Calculated properties

Compound & Case & Method & Remark & Initial-state Al 2p binding-energy shift from the perfect crystal (mean over 2 atoms 2.2 Å from the defect's centre) [eV] & Initial-state Al 2p binding-energy shift from the perfect crystal (mean over 2 atoms 2.3 Å from the defect's centre) [eV] & Initial-state Al 2p binding-energy shift from the perfect crystal (one atom 3.0 Å from the defect's centre) [eV] & Initial-state Al 2p binding-energy shift from the perfect crystal (one atom 3.3 Å from the defect's centre) [eV] & Initial-state Al 2p binding-energy shift from the perfect crystal (one atom 3.5 Å from the defect's centre, the lower in value of 2 sorts there) [eV] & Initial-state Al 2p binding-energy shift from the perfect crystal (one atom 3.5 Å from the defect's centre, the higher in value of 2 sorts there) [eV] \\
\hline
AlN & nitrogen–scandium defect pair (N_i–Sc_Al), charge state -3 & DFT (r2SCAN) & such values missed their lab check, which had only other elements & -1.70 & -1.64 & -1.65 & -1.39 & -2.01 & -1.95 \\